AM05 gives BeHg3Te4 (P-4m2) (remark: doubtful: it includes the strain energy of another functional's geometry) a formation energy of -0.17 eV/atom.
HSE06 gives MnPtFe₄ (Cmmm, orthorhombic) a formation energy of -0.22 eV/atom.
LDA predicts that VSn2PtS8 (P-3m1) (spins ferromagnetic) (remark: doubtful: it includes the strain energy of another functional's geometry) has a formation energy of -0.58 eV/atom.
r2SCAN+rVV10 predicts that Ta5WCo6 (Immm) (remark: doubtful: a missing or small moment may come from starting with too little spin, or none) has a formation energy of -0.03 eV/atom.
mBEEF predicts that Mg₂Y₃Al (P3̄m1, trigonal) has a formation energy of -0.27 eV/atom.
LDA gives Ca2Zr3O8 (C2/m) (remark: doubtful: it includes the strain energy of another functional's geometry) a formation energy of -3.73 eV/atom.
r2SCAN predicts that Li3Sn (Fm-3m) has a formation energy of -0.41 eV/atom.
PET-MAD-S 1.6 (machine-learned potential) gives Cd₂SnSe₃S (Cm, monoclinic) a formation energy of -0.62 eV/atom.
r2SCAN gives VHf₂TaSi₄ (Pmmm, orthorhombic) a formation energy of -0.30 eV/atom.
Experimentally, MgS (Fm-3m) has a formation enthalpy of -1.793 eV/atom (298.15 K). MS1 gives MgS (F-43m) a formation energy of -1.57 eV/atom.
r2SCAN+rVV10 predicts that CdZn₃Se₂Te₂ (R3m, rhombohedral) (remark: doubtful: it includes the strain energy of another functional's geometry) has a formation energy of -0.63 eV/atom.
PET-MAD-S 1.6+D3(BJ) (machine-learned potential) gives ZrTiSnS₆ (R3, rhombohedral) a formation energy of -1.32 eV/atom.
HSE06 gives MgYCu₂ (P6₃/mmc, hexagonal) (remark: doubtful: it includes the strain energy of another functional's geometry) a formation energy of -0.22 eV/atom.
PET-OMat-S (machine-learned potential) predicts that Pt₂Cu₄Al (R3m, rhombohedral) has a formation energy of -0.15 eV/atom.
Experimentally, CaSi2 (R-3m) has a formation enthalpy of -151.04 kJ/mol. HSE06 gives CaSi2 (P42/mnm) (remark: doubtful: it includes the strain energy of another functional's geometry) a formation energy of 0.40 eV/atom.
PBEsol predicts that BaSr₃Ce₂O₆ (C2, monoclinic) has a formation energy of -2.75 eV/atom.
MACE-MPA-0 (machine-learned potential) predicts that Zn₂InSb₂ (P3̄m1, trigonal) has a formation energy of -0.03 eV/atom.
WC gives Mg₂RhAl₃ (R3̄m, rhombohedral) (remark: doubtful: it includes the strain energy of another functional's geometry) a formation energy of -0.42 eV/atom.
MS-B86bl predicts that TiMo₂Al₂ (P4/mbm, tetragonal) has a formation energy of -0.21 eV/atom.
r2SCAN+rVV10 predicts that CaTiN₂ (P3m1, trigonal) (remark: doubtful: it includes the strain energy of another functional's geometry) has a formation energy of -1.44 eV/atom.
PBEsol predicts that Bi5GeS4 (I4/m) has a formation energy of -0.11 eV/atom.
LDA gives TaNbPtS₆ (Cm, monoclinic) (remark: doubtful: it includes the strain energy of another functional's geometry) a formation energy of -0.90 eV/atom.
Measurements on Zr2Si (I4/mcm) find a formation enthalpy of -209.2 kJ/mol, or -0.7227 eV/atom. PET-MAD-S 1.6 (machine-learned potential) gives Zr₂Si (Pnma, orthorhombic) a formation energy of -0.73 eV/atom.
r2SCAN gives Pb4SSe3 (C2/m) a formation energy of -0.68 eV/atom.